DFT results

With PW91, we obtain for monoclinic RhCo<sub>4</sub>Ni [Cm] ((001)-plane biaxial strain: +3%) a density of states within about 0.2 eV of the Fermi level of 1.032 states/eV per atom, a spin polarisation near the Fermi level of -62.61 % and a largest spin moment on one atom of 1.769 μB.
With DFT (r2SCAN), we obtain for monoclinic LaSc<sub>5</sub>Al<sub>2</sub>O<sub>12</sub> [Cm] a volume of 11.7 Å³ per atom.
With HSE06@PBE, we obtain for tetragonal Sr<sub>2</sub>HfPbO<sub>6</sub> [P4/mmm] a calculated band gap of 3.13 eV.
Calculations on orthorhombic ZrTi<sub>2</sub>PdSi<sub>4</sub> [Pmmm] with PET-OMat-S (machine-learned potential) yield a formation energy of -0.46 eV per atom.